First-principles data

PBE gives Cl5 Eu4 H3 (space group P-42m) an atomic volume of 21.1 Å³ per atom.
r2SCAN predicts that Ba2 F1 Ra1 S4 Sc1 (space group I4/mcm) has an atomic volume of 27.7 Å³ per atom.